DFT results

Q: What does DFT-r2SCAN give for GaIrLi2 (F-43m)?
A: The signed spin polarisation of the current (majority +, minority −) is 0.0 %, the ħω_p (minimum over directions) is 6.74 eV, the largest principal value of the plasma frequency tensor is 6.74 eV, the resistivity × mean free path (ρλ) is 10.1 10⁻¹⁶ Ω m², the resistivity–mean free path product along the most favorable axis is 10.1 10⁻¹⁶ Ω m² and the ρλ along the worst axis is 10.1 10⁻¹⁶ Ω m².